First-principles data

Within RPBE ΔSCF on r²SCAN+rVV10 geometries, a C atom (bonded to H, C and N, and to O of the surface) of intact adsorbed pyrrole on p(2×2)-O/Ir(111) (0.25 ML, fcc hollow) (coverage 0.98 per nm²) (remark: not checked against measurements; a bond of the surface opens) is found to have a core-level C 1s binding-energy shift (relative to C bonded to H, N and C in gaseous pyrrole, after adding the adsorbate-free surface's work function) of 1.18 eV.

Within r²SCAN ΔSCF on r²SCAN+rVV10 geometries, a C atom (bonded to H, O and 2 C) of intact adsorbed AlMe2(OiPr) on α-cristobalite SiO2(101) with 4.9 single silanols per nm² (coverage 0.61 per nm²) (remark: not checked against measurements) is found to have a core-level C 1s binding-energy shift (relative to C bonded to H, O and 2 C in gaseous AlMe2(OiPr)) of -0.11 eV, an initial-state part of the C 1s shift (relative to C bonded to H, O and 2 C in gaseous AlMe2(OiPr)) of 0.51 eV and a final-state (screening) part of the C 1s shift (relative to C bonded to H, O and 2 C in gaseous AlMe2(OiPr)) of -0.62 eV.